First-principles data

| formula | symmetry | functional | rms displacement along one axis at 0 K (Co) [Å] | rms displacement along one axis at 0 K (Ge) [Å] |
|---|---|---|---|---|
| Co5Ge | Cmmm | DFT-r2SCAN | 0.041 | 0.039 |